Calculated properties

* Pt2S3Te (P3m1): SCAN density of states within about 0.2 eV of the Fermi level 0.105 states/eV per atom
* monoclinic TaSnSi<sub>2</sub>CGe<sub>3</sub> (Cm): mBEEF density of states within about 0.2 eV of the Fermi level 0.302 states/eV per atom
* B33 NiTi (Cmcm), -1.5% biaxial strain in the (001) plane, other dimensions held: TM density of states within about 0.2 eV of the Fermi level 0.639 states/eV per atom, mean Fermi velocity 2.184 10⁵ m/s
* 4H-Au (P63/mmc), started as P63/mmc: GGA-PBEsol density of states within about 0.2 eV of the Fermi level 0.291 states/eV per atom, Drude plasma energy (mean over directions) 8.659 eV, Drude plasma energy (in the basal plane) 8.726 eV, Drude plasma energy (along c) 8.522 eV, resistivity times mean free path, ρλ (mean over directions) 8.550 10⁻¹⁶ Ω m², resistivity times mean free path, ρλ (in the basal plane) 8.298 10⁻¹⁶ Ω m² [measured: Au (Fm-3m): plasma energy = 9.01 eV (unscreened Drude value), plasma energy = 9 eV, plasma energy = 9.06 eV (Drude fit to measured dielectric function)]
* tetragonal VNi<sub>2</sub>Zn (P4/mmm), on the lattice of VRu2Zn: GGA-PBEsol density of states within about 0.2 eV of the Fermi level 1.230 states/eV per atom, mean Fermi velocity 2.190 10⁵ m/s, spin polarisation near the Fermi level 13.44 %, largest spin moment on one atom 0.698 μB, Drude plasma energy (mean over directions) 4.218 eV, Drude plasma energy (in the basal plane) 4.117 eV
* orthorhombic CaPtGe (Imm2), at 1.5 GPa: GGA-PBEsol density of states within about 0.2 eV of the Fermi level 0.363 states/eV per atom
* CuTlTe2 (I-42d): LDA density of states within about 0.2 eV of the Fermi level 0.134 states/eV per atom, shear modulus (Hill average) 16.78 GPa, Young's modulus (Hill average) 45.18 GPa, elastic constant C11 62.32 GPa, elastic constant C12 42.93 GPa, elastic constant C13 42.03 GPa
* NbMo2 (Fd-3m): LDA density of states within about 0.2 eV of the Fermi level 1.260 states/eV per atom
* Ti6SnTe2 (P-62m): r²SCAN density of states within about 0.2 eV of the Fermi level 0.891 states/eV per atom, spin polarisation near the Fermi level 47.57 %, largest spin moment on one atom 0.476 μB
* L21 NbRu<sub>2</sub>Al, +1% biaxial strain in the (001) plane: r²SCAN+D3(BJ) density of states within about 0.2 eV of the Fermi level 0.046 states/eV per atom, energy relative to the unstrained cell 4.424 meV/atom, mean in-plane stress, positive in tension 4.877 GPa
* tetragonal RhPt (I4<sub>1</sub>/amd): GGA-PBEsol density of states within about 0.2 eV of the Fermi level 1.700 states/eV per atom, mean Fermi velocity 3.775 10⁵ m/s
* trigonal CaAg<sub>2</sub>As<sub>2</sub> (P-3m1): MS2 density of states within about 0.2 eV of the Fermi level 0.528 states/eV per atom